Computed values

We ran ωB97M-V//ωB97X-D3(BJ) on the electron-induced dipolar dissociation of gaseous CoH(CO)₄ into H⁻ and Co(CO)₄⁺ (remark: not checked against measurements; far from the other functionals; the double hybrid and the other functionals disagree; a ground state's spin is unsure) and found that its 0 K thermochemical limit for the reaction is 8.75 eV.

We ran optB88-vdW//rev-vdW-DF2 on the elementary step HCOOH* + * → HCOO* + H* on Ir(111) (remark: the same calculation in rev-vdW-DF2 missed its lab check) and found that its activation energy (Ea) relative to the adsorbed reactant state is 0.37 eV and its transition-state energy relative to the gas-phase reactant is -0.38 eV.

We ran RPBE//r2SCAN+rVV10 on the reaction Hf* + Cl* + Hdmae(g) → Hf(dmae)* + HCl(g) (dmae = 2-dimethylaminoethoxide) at a top Hf atom (originally bonded to 4 O and 3 Cl) on Cl-covered monoclinic HfO₂(1̄11), 9.2 Cl atoms/nm² (1.31 nm² cell) (remark: not checked against measurements; includes the strain of a crowded layer; may include a rearrangement of the surface) and found that its reaction energy of ligand uptake is -2.32 eV.

When the gas-phase dissociative electron attachment e⁻ + CClBrI → CBrI + Cl⁻ is calculated with B2GP-PLYP-D3(BJ)//ωB97X-D3(BJ) (remark: not checked against measurements), the 0 K thermochemical limit for the reaction is -0.45 eV.

We ran r2SCAN+rVV10 on layered hexagonal phase of GaN containing calcium at 8.33% and germanium at 8.33% of the cation sites, constrained to stay flat (stress-free, one quasi-random Ga40Ca4Ge4N48 cell) (remark: not checked against measurements) and found that its lattice parameter a is 3.371 angstrom and its c lattice parameter is 4.617 angstrom.

We ran rev-vdW-DF2//r2SCAN+rVV10 on pyridine adsorbed on bare β-Ga2O3(010) (coverage 0.73 per nm², intact) (remark: the surface is metastable, as it has a lower form) and found that its binding energy to the surface (negative if bound) is -1.90 eV.

When one H2O molecule in amorphous Si₃₆N₂₂C₂₈H₅₄ (SiCN:H, [H] = 39 at.%) (at one cell's bottleneck, centred 2 Å from the nearest atom of the undisturbed glass, closest contact H to H 1.92 Å) is calculated with transition-state theory on r2SCAN+rVV10 (remark: not checked against measurements; the glass is a bond-switching model; may hold only below about 10^3 Pa; for the intact gas, which may also react with the glass; uncertain by an order of magnitude or more; a real film may be far more permeable), the log10 permeability coefficient (mol m⁻¹ s⁻¹ Pa⁻¹) for that cell at 25 °C, dilute gas is -12.5.

We ran HSE06 ΔSCF on r2SCAN geometries on the complex formed by a carbon-for-aluminum substitution and a carbon-for-aluminum substitution in α-Al₂O₃ (space group R3̄c) (charge -2, atom: O with 1 C at 1.42 Å and 3 Al at 1.92 to 2.20 Å, 1.4 Å from the defect) (remark: such values missed their lab check) and found that its O 1s core-level shift relative to the perfect crystal is 1.13 eV.

When the gas-phase ion-pair formation e⁻ + Ni(CO)2(PMe3) → Ni(CO)2⁻ + PMe3⁺ + e⁻ is calculated with r2SCAN-D4//ωB97X-D3(BJ) (remark: not checked against measurements; the double hybrid and the other functionals disagree), the 0 K thermochemical limit for the reaction is 8.51 eV.

We ran r2SCAN + a Boltzmann size-effect model on Fe2P-type Pd₂Si ((10-11) top surface, current along [-12-10], single crystal with fully diffuse surfaces) (remark: not checked against measurements; its bulk resistivity comes from a calculation that missed its lab check; the phonons aren't converged) and found that its resistivity of a 5 nm wide square wire at 295 K is 71.5 μΩ cm, its resistivity of a 10 nm wide square wire at 295 K is 47.7 μΩ cm and its resistivity of a 20 nm wide square wire at 295 K is 35.7 μΩ cm.

When the gas-phase dissociation Ir(CO)⁺ → Ir⁺ + CO is calculated with ωB97M-V//ωB97X-D3(BJ) (remark: not checked against measurements; a ground state's spin is unsure), the energy change on dissociation at 0 K is 2.93 eV.

When a free-standing 0.49 nm diameter [111] nanowire of Nb (space group Im-3m) (3 atoms per repeat) is calculated with r²SCAN (remark: magnetic here, unlike the bulk, perhaps spuriously; functionals differ widely on its moments; another spin state competes), the DOS at EF is 1.02 states/(eV atom).

We ran B3LYP-D4/C-PCM on the first transition state in the aqueous oxidation of the Ge-Si bond of Ge(OSiH3)3-SiH3 (a cluster model of SiGe under its native oxide) by H2O2 (3 further explicit waters, etchant at 1 mol/L, multistep oxidation; at this point: Si-O forms and H transfer) and found that its r(Ge–Si_leaving) is 2.414 angstrom and its absolute value of the imaginary frequency is 325 cm-1.

We ran ωB97M-V/SMD//B3LYP-D4 on hydrolytic Si–N scission mediated by aqueous HF in a Si(NH₂)₃-NHSiH₃ cluster representing silicon nitride (3 further explicit waters, etchant at 1 mol/L, associative path) (remark: this method missed its lab check; ωB97M-V's Si-N barriers are far below those from measured etch rates) and found that its gas-phase electronic energy term in the Gibbs free energy barrier ΔG‡ at 25 °C is 16.1 kJ/mol, its implicit solvation term in ΔG‡ (25 °C) is -0.1 kJ/mol, its zero-point energy contribution to the Gibbs free energy of activation at 25 °C is 4.7 kJ/mol, its thermal enthalpy component of the free energy barrier at 25 °C is -5.4 kJ/mol and its −TΔ‡S (25 °C) is 14.8 kJ/mol.

When the Σ17 (410)[001] symmetric tilt grain boundary in rock-salt HfN is calculated with PBEsol + SOC + Landauer transport (remark: the same calculation in r2SCAN missed its lab check on pure metals' clean boundaries), the specific resistance is 1.52 fΩ m², the R̄ is 61.7 % and the Landauer G/A is 0.4052 ×10¹⁵ S/m².

When dissociative electron attachment to gas-phase MoOClI yielding MoOCl⁻ + I is calculated with CCSD(T)//ωB97X-D3(BJ) (remark: not checked against measurements; some of this molecule's thresholds have a large triples correction; a ground state's spin is unsure), the 0 K thermochemical limit for the reaction is 1.52 eV.

When a Ga atom (bonded to 4 O; 3.75 Å from the defect) at interstitial H (charge -1; as H on metal; nearest metals Zn at 1.8 Å, In at 1.9 Å, Ga at 2.6 Å, Zn at 2.7 Å and Ga at 3.4 Å) in InGaZnO₄ in a low-density amorphous state at 5.53 g/cm³ is calculated with HSE06 on r2SCAN geometries (remark: such values missed their lab check; a learned potential made the glass; usually not the lowest form at this charge), the nuclear quadrupole coupling constant C_Q of ⁷¹Ga is 12.6 MHz.

When Al(CH3)Cp adsorbed on Al-terminated Al3Ta(110) is calculated with r2SCAN+rVV10//rev-vdW-DF2 (remark: the same calculation in rev-vdW-DF2 missed its lab check), the formation energy (reference species: Al(s), CH₄(g), H₂(g)) is 6.15 eV.

We ran HSE06 on a rhenium-for-zinc substitution in ZnTe (space group F4̄3m) (with the pure elements as reservoirs) (remark: a hybrid suits this metal reservoir poorly; not checked against measurements) and found that its defect formation energy E^f for a mid-gap Fermi level is 4.42 eV, its equilibrium charge state for a mid-gap Fermi level is 0.00 e, its formation energy at the VBM for charge state +1 is 3.46 eV, its formation energy at the VBM for charge state 0 is 4.42 eV, its formation energy at the VBM for charge state -1 is 6.41 eV and its formation energy at the VBM for charge state -2 is 8.42 eV.

When paired Al and Mo vacancies in Al₈Mo₃ (space group C2/m) (cell with β = 101°) is calculated with PBEsol + transition-state theory with r2SCAN vibrations (remark: the same calculation in r2SCAN missed its lab check on diffusion in compounds; a lower path may exist), the log10 of the defect diffusion coefficient along the c axis in cm²/s at 300 °C is -32.6.

We ran LAK + Boltzmann transport with a constant mean free path on LaZn₂ (space group Imma) (r2SCAN structure, axes a < c < b) (remark: not checked against measurements) and found that its relative resistivity change in a transverse magnetic field (orbital effect, averaged over three axes, B times mean free path of 100 T nm) is 2.3 %, its relative resistivity change in a transverse magnetic field (orbital effect, averaged over three axes, B times mean free path of 1000 T nm) is 52 %, its orbital Δρ∥/ρ0 averaged over three axes at Bℓ = 100 T·nm is 1.3 % and its orbital Δρ∥/ρ0 averaged over three axes at Bℓ = 1000 T·nm is 28 %.

We ran HSE06 + Boltzmann transport with a constant mean free path on MoSi2-type Ti₂Pd (r2SCAN structure) (remark: not checked against measurements) and found that its relative resistivity change in a transverse magnetic field (orbital effect, averaged over three axes, B times mean free path of 100 T nm) is 0.55 %, its relative resistivity change in a transverse magnetic field (orbital effect, averaged over three axes, B times mean free path of 1000 T nm) is 19 %, its orbital Δρ∥/ρ0 averaged over three axes at Bℓ = 100 T·nm is 0.29 % and its orbital Δρ∥/ρ0 averaged over three axes at Bℓ = 1000 T·nm is 9.1 %.

When Ru(PhEt)(chd) adsorbed on Ru(10-11) (PhEt: ethylbenzene, chd: 1,3-cyclohexadiene) is calculated with optB88-vdW//rev-vdW-DF2 (remark: the same calculation in rev-vdW-DF2 missed its lab check on binding energies), the Gibbs free energy change on adsorption (harmonic) at 200 °C and 10 Pa is -0.73 eV, the Gibbs free energy change on adsorption (harmonic) at 300 °C and 10 Pa is -0.43 eV and the Gibbs free energy change on adsorption (harmonic) at 400 °C and 10 Pa is -0.14 eV.

We ran r2SCAN + SOC + Boltzmann transport with a constant mean free path on ScRh3B (space group Pm-3m) (r2SCAN structure) (remark: not checked against measurements) and found that its relative resistivity change in a transverse magnetic field (orbital effect, averaged over three axes, B times mean free path of 100 T nm) is 0.77 %, its relative resistivity change in a transverse magnetic field (orbital effect, averaged over three axes, B times mean free path of 1000 T nm) is 25 %, its orbital Δρ∥/ρ0 averaged over three axes at Bℓ = 100 T·nm is 0.57 % and its orbital Δρ∥/ρ0 averaged over three axes at Bℓ = 1000 T·nm is 19 %.

When the third transition state in the aqueous cleavage of the Si-O bond of SiF2-O in the ring SiF2O(SiH2O)4 (a cluster model of SiO2) by HF2⁻ (3 further explicit waters, etchant at 1 mol/L, associative path; at this point: H transfer) is calculated with B3LYP-D4/C-PCM, the r(Si–O_leaving) is 1.869 angstrom and the absolute value of the imaginary frequency is 558 cm-1.

When nitrogen on the oxygen site with added hydrogen near the interface of a-HfO₂ on a-InGaZn₄O₇ (6.7 Å into the amorphous InGaZn4O7 from interface 1) is calculated with HISS (remark: one site in one model; shallow levels aren't counted; the passivant doesn't stay bonded at the defect; includes a wider rearrangement of the stack; its depth differs with its charge), the stable charge state at the a-InGaZn₄O₇ VBM is 4 e and the stable charge q with the Fermi energy at the amorphous InGaZn₄O₇ conduction-band edge is 0.00 e.

We ran r²SCAN on InAs (F-43m) with Si on 1.56% of the As sites (2.8×10²⁰ cm⁻³) (periodic array of neutral dopants, at the undoped r2SCAN+rVV10 lattice, no spin-orbit coupling) (remark: not checked against measurements) and found that its cell volume times rms matrix element of the dopant potential between valence states separated by 0.45 Å⁻¹ and lying 0.17 eV from the band edge is 68 eV Å³.

When the reaction O-Hf(C5H5)(NMe2)2* + NH3 → O-Hf(C5H5)(NH2)(NMe2)* + HNMe2 (co-reactant's ligand exchange; following O-H* + HfCp(NMe2)3 → O-Hf(C5H5)(NMe2)2* + HNMe2; the grafted Hf is bonded to one O of the surface) on α-cristobalite SiO2(101) with 4.9 single silanols per nm² (1.63 nm² cell) is calculated with r2SCAN+rVV10, the transition-state Bader charge of the reacting Hf atom is 2.48 e and the transition-state Bader charge of the reacting H atom is 0.49 e.

We ran HSE06 on r2SCAN geometries on an In atom (bonded to 5 O and 1 H; to 5 O without the defect; 1.99 Å from the defect) at an O vacancy holding one H (charge -1; as H on metal; the missing O was bonded to 4 In; nearest metals In at 2.2 Å, In at 2.4 Å, In at 2.5 Å, In at 2.6 Å and In at 2.6 Å) in amorphous oxide with a metal composition of In:Ga:Zn = 10:1:1 (remark: such values missed their lab check, which had only other elements; a learned potential made the glass; it may ionize in a larger cell; metals trap two of the electrons, and in HSE06 such forms are almost never as stable as charge +1; the sign means little, as η is near 1) and found that its ¹¹⁵In NQCC (C_Q) is -165 MHz.

We ran RPBE on rescaled PBEsol geometries on the step along [3-31] on the (110) surface of WSi2 (C11b structure, unreconstructed, one layer high, from the vicinal (2 1 -3) surface with terraces 3.4 Å wide) (remark: such dipoles came out smaller than the few measured ones) and found that its step dipole moment per repeat unit (positive when it reduces the work function) is 0.007 D.

When a shorted capacitor of (0001)-oriented wurtzite-type AlN with (001)-oriented, SrO-terminated SrVO₃ electrodes (8 cation planes thick, cubic perovskite SrVO3 strained to fit the film, single domain) is calculated with r2SCAN+rVV10 (remark: not checked against measurements; an electrode reconstructed; an interface reacted; a band edge is near the Fermi level in r2SCAN+rVV10, so carriers may spill into the film), the P⊥ (E = 0, mid-film structure, vs. layered hexagonal) is 119.3 μC/cm2.

When the complex formed by an indium-for-gallium substitution and hydrogen at an interstitial site in hexagonal GaN (charge -1, Cs symmetry, local vibrational mode: the highest of 3, mainly a stretch of In-H) is calculated with PBEsol at r2SCAN's lattice, the ω_harm (72-site cell, 1 k-point) is 1456 cm-1.